| Compound | Space group | System | Method | Remark | Result |
|---|---|---|---|---|---|
| LiAg3O2 | Ibam | +3.38% shear strain between [010] and [001] | PBEsol | - | hole mass (harmonic mean over directions) 0.486 m_e; energy relative to the unstrained cell 1.241 meV/atom; shear stress 0.865 GPa |
| ordered Ge0.1Si0.9 | I-4, tetragonal | in the SnSi9 lattice | PBE | - | hole mass (harmonic mean over directions) 0.196 m_e |
| zinc thallium gallium oxide (ZnTlGaO4) | R3m, rhombohedral | - | r²SCAN | doubtful | hole mass (harmonic mean over directions) 0.949 m_e |
| Al2 Ga1 In1 O1 S5 | P1, triclinic | (001)-plane biaxial strain: -1.5% | PBEsol | - | hole mass (harmonic mean over directions) 1.022 m_e; energy relative to the unstrained cell 3.786 meV/atom; mean in-plane stress, positive in tension -2.181 GPa |
| chromium molybdenum oxide (CrMo3O12) | Pm, monoclinic | ε_[010] = +1%, uniaxial | rVV10 | - | hole mass (harmonic mean over directions) 1.867 m_e; energy relative to the unstrained cell 0.733 meV/atom; uniaxial stress, positive in tension 1.863 GPa |
| As1 Br1 Mg2 | R3m, rhombohedral | - | r²SCAN | doubtful | hole mass (harmonic mean over directions) 0.358 m_e |
| hexagonal La2O3 | P-3m1 | +1% uniaxial strain along [0001] | PBE+D3(BJ) | doubtful | hole mass (harmonic mean over directions) 1.886 m_e |
| ordered Si0.5Ge0.5 | P3m1, trigonal | [1-100]–[0001] shear strain: +2.25% | LDA | doubtful: the gap is so narrow that the bands may be inverted | hole mass (harmonic mean over directions) 0.159 m_e |
| ordered Hf0.25Zr0.75O2 | P-42m, tetragonal | - | PBE | doubtful | hole mass (harmonic mean over directions) 1.518 m_e |
| Ca2MgHgN2I2 | Cmm2 | - | PBEsol+D3 | doubtful | hole mass (harmonic mean over directions) 1.624 m_e |
| ordered CsSnCl2.5Br0.5 | Cmmm, orthorhombic | - | AM05 | - | hole mass (harmonic mean over directions) 0.063 m_e |
| ordered PbHf0.5Ti0.5O3 | Pmm2, orthorhombic | - | mBJ | doubtful | hole mass (harmonic mean over directions) 0.624 m_e |
| BaSrTi2O6 | I4mm | +3% uniaxial strain along [100] | PBEsol | - | hole mass (harmonic mean over directions) 1.176 m_e; energy relative to the unstrained cell 8.916 meV/atom; uniaxial stress, positive in tension 7.927 GPa |
| Mg1 O8 Sb2 Si1 | Amm2, orthorhombic | - | r²SCAN | doubtful | hole mass (harmonic mean over directions) 2.091 m_e |
| GeSi5N8 | I-4 | +3% biaxial strain in the (100) plane | PBEsol | doubtful | hole mass (harmonic mean over directions) 1.333 m_e |
| rock-salt BaS | Fm-3m | - | PBEsol | - | hole mass (harmonic mean over directions) 0.518 m_e |
| 6R-PbI2 | R-3m | - | rev-vdW-DF2 | doubtful | hole mass (harmonic mean over directions) 0.824 m_e |
| gallium scandium nitride (Ga5ScN6) | R3, rhombohedral | in the Ga5AlN6 lattice | PBE | - | hole mass (harmonic mean over directions) 0.624 m_e |
| ordered MoS1.75Se0.25 | P3m1, trigonal | under 2 GPa pressure | GLLB-SC | - | hole mass (harmonic mean over directions) 0.841 m_e |
| YScAlN3 | P3m1 | - | mBJ | - | hole mass (harmonic mean over directions) 0.504 m_e |
| Cd3 S2 Se2 Sn1 | P3m1, trigonal | - | RPBE | doubtful | hole mass (harmonic mean over directions) 1.504 m_e |
| ordered WS0.5Se1.5 | - | isolated sheet, uniaxial strain εyy = +2%, y in-plane and ⊥ shortest lattice vector | r²SCAN | - | hole mass (harmonic mean over directions) 0.408 m_e; energy relative to the unstrained cell 4.680 meV/atom; uniaxial stress, positive in tension 2.425 N/m |
| cubic SrTiO3 | - | ε = +3% along [111], all other strain components zero | rSCAN | - | hole mass (harmonic mean over directions) 1.216 m_e |
| ScSbTe3 | - | sheet | PBEsol+SOC | - | hole mass (harmonic mean over directions) 0.476 m_e |